First-principles data

We ran transition-state theory on rev-vdW-DF2//r2SCAN+rVV10 on the reaction O-Ni(C5H5)* + H2O → O-Ni(OH)* + CpH (co-reactant's ligand exchange; following O-H* + NiCp2 → O-Ni(C5H5)* + CpH; the grafted Ni is bonded to one O of the surface) on alpha-cristobalite SiO$_2$ (101) surface, single silanol coverage 4.9 /nm² (1.63 nm² cell) (remark: r2SCAN+rVV10 missed its lab check on barriers; a higher saddle may lie on the way; the products lie above the transition state) and found that its log10[k(300 °C)/s⁻¹], starting from the adsorbed state is 1.0 and its log10[k(400 °C)/s⁻¹], starting from the adsorbed state is 2.8.
When the etch step (*N)2SiF2 + HF(g) + H2O(g) → (*N)SiF3 + *NH + H2O(g) (HF breaking the Si-N back bond, with H2O as the proton's relay; once the site has reacted with 1 HF) on amorphous Si3N4 with 4.3 NH2 and 4.3 NH per nm² (at the Si that starts bonded to F at 1.59, F at 1.61, N at 1.73 and N at 1.75 Å, whose 1.73 Å bond breaks, 1.16 nm² cell) is calculated with transition-state theory on r2SCAN+rVV10 (remark: this method missed its lab check on barriers; a proton is already shared or passed in the adsorbed state; its edge-sharing tetrahedra may be unusually reactive; one patch of a glass that a learned potential made; one site of one small amorphous model; the surface is metastable, as it has a lower form), the log base 10 of the per-second reaction rate constant of the adsorbed species at 25 °C is -12.7, the log base 10 of the per-second reaction rate constant of the adsorbed species at 250 °C is -2.2 and the log base 10 of the per-second reaction rate constant of the adsorbed species at 600 °C is 3.4.